Computed values

crystal	symmetry	method	worst-axis resistivity scaling figure of merit ρ_0 × λ [×10⁻¹⁶ Ω m²]	degree of spin polarization of the current [%]
Ti3Fe2Pd2As4	Pm	r²SCAN	107	-37